Relaxed structures from a DFT study of S on N's site next to Ti on Al's site in AlN (P63mc)

They can include metastable forms, forms that only their symmetry keeps from distorting, and reference structures, such as a clean host or a free molecule. Many lattices were held, and may come from another functional. Learned potentials proposed many of the starting structures, and made any amorphous part.

A supercell with the defect (79 Al, 79 N, 1 S and 1 Ti atoms, net moment 2 μB), relaxed in HSE06:
160
Lattice="-12.4285 0 0 6.2142 -5.3817 9.9579 -1.5536 13.4542 0" pbc="T T T"
Al -12.434 1.786 0.008
Al -9.313 1.784 0.003
Al -6.217 1.796 0.006
Al -3.108 1.802 0.009
Al -4.661 4.484 0.002
Al -6.208 7.167 0.005
Al -3.114 7.168 0.005
Al -7.766 9.875 0.011
Al -1.554 9.876 0.01
Al -12.427 12.56 0.006
Al -9.32 12.556 0.007
N -10.874 4.236 1.794
N -9.115 7.299 1.796
N -0.205 7.3 1.795
N -10.874 -0.901 1.901
N -7.76 -0.907 1.905
N -4.652 -0.881 1.897
N -1.571 -0.897 1.896
N -9.296 1.749 1.899
N -0.023 1.75 1.903
N -6.213 1.793 1.904
N -3.11 1.801 1.904
N -7.773 4.485 1.904
N -4.661 4.479 1.904
N -1.548 4.487 1.904
Ti -10.875 6.276 1.904
N -6.182 7.173 1.897
N -3.14 7.176 1.898
N -10.875 9.861 1.902
N -7.743 9.905 1.904
N -4.663 9.872 1.897
N -1.576 9.907 1.902
Al -10.873 0.892 2.481
Al -7.754 0.88 2.491
Al -4.658 0.906 2.49
Al -1.572 0.886 2.488
Al -9.318 3.545 2.481
Al -0.002 3.546 2.481
Al -6.218 3.586 2.49
Al -3.103 3.591 2.491
Al -7.74 6.295 2.483
Al -4.661 6.274 2.487
Al -1.581 6.297 2.483
Al -9.289 8.993 2.483
Al -6.212 8.967 2.478
Al -3.109 8.972 2.478
Al -0.032 8.995 2.484
Al -10.874 11.656 2.485
Al -7.751 11.678 2.489
Al -4.667 11.659 2.488
Al -1.565 11.681 2.483
S 1.552 6.276 4.252
N -9.321 -1.794 4.386
N -6.195 -1.771 4.391
N -3.116 -1.794 4.391
N -0.011 -1.768 4.384
N -7.748 0.879 4.392
N -4.658 0.905 4.392
N -1.578 0.885 4.391
N 1.554 0.889 4.387
N -9.293 3.529 4.391
N -0.028 3.531 4.392
N -6.215 3.583 4.394
N -3.106 3.588 4.394
N -7.713 6.281 4.395
N -4.661 6.272 4.386
N -1.608 6.284 4.394
N -9.289 9.025 4.395
N -6.209 8.968 4.386
N -3.111 8.974 4.388
N -0.034 9.027 4.397
Al -7.763 -0.908 4.971
Al -4.653 -0.879 4.988
Al -1.566 -0.898 4.973
Al 1.553 -0.902 4.975
Al -9.3 1.746 4.975
Al -0.022 1.747 4.973
Al -6.208 1.791 4.985
Al -3.114 1.797 4.986
Al -7.768 4.481 4.977
Al -4.661 4.483 4.97
Al -1.553 4.484 4.977
Al -6.177 7.178 4.983
Al -3.145 7.181 4.981
Al -7.736 9.905 4.975
Al -4.663 9.868 4.972
Al -1.583 9.912 4.979
Al 1.554 9.873 4.983
Al 1.554 4.229 5.057
Al -9.109 7.303 5.056
Al -0.214 7.305 5.057
N -6.208 -3.59 6.872
N -3.107 -3.595 6.869
N -0.006 -3.581 6.881
N 3.107 -3.589 6.883
N -7.772 -0.906 6.862
N -4.658 -0.889 6.895
N -1.551 -0.903 6.863
N 1.553 -0.901 6.876
N -6.21 1.792 6.892
N -3.111 1.794 6.893
N 0.002 1.787 6.87
N 3.105 1.787 6.871
N -7.776 4.489 6.874
N -4.661 4.494 6.863
N -1.545 4.49 6.874
N 1.554 4.452 6.911
N -9.298 7.191 6.91
N -6.21 7.177 6.883
N -3.111 7.177 6.882
N -0.024 7.194 6.911
Al -6.212 3.601 7.448
Al -3.108 3.603 7.449
Al 1.553 6.278 7.449
Al -6.222 -1.796 7.452
Al -3.096 -1.802 7.451
Al -0.002 -1.789 7.473
Al 3.106 -1.792 7.47
Al -7.774 0.884 7.45
Al -4.659 0.9 7.507
Al -1.547 0.886 7.452
Al 1.554 0.891 7.468
Al -0.016 3.571 7.49
Al 3.123 3.572 7.49
Al -7.752 6.274 7.491
Al -4.66 6.279 7.476
Al -1.569 6.274 7.491
Al -6.211 8.972 7.473
Al -3.109 8.971 7.472
Al -0.004 8.993 7.492
Al 3.11 8.99 7.49
N -6.242 -1.815 9.333
N -3.079 -1.818 9.332
N -1.526 0.882 9.331
N 4.633 0.882 9.331
N -6.219 3.625 9.33
N -3.103 3.625 9.331
N -4.661 -4.483 9.371
N -1.547 -4.491 9.368
N 1.554 -4.476 9.38
N 4.653 -4.483 9.376
N 0.002 -1.794 9.372
N 3.105 -1.792 9.369
N -4.66 0.898 9.439
N 1.554 0.893 9.362
N -0.006 3.583 9.379
N 3.112 3.585 9.379
N -7.769 6.286 9.377
N -4.66 6.284 9.373
N -1.552 6.284 9.377
N 1.551 6.277 9.352
Al -4.66 -0.986 9.904
Al -6.289 1.84 9.904
Al -3.032 1.839 9.905
Al -1.556 -0.897 9.955
Al 4.663 -0.896 9.954
Al -4.661 4.484 9.954
Al 1.552 4.484 9.956
Al 0.004 7.181 9.956
Al 3.1 7.176 9.955
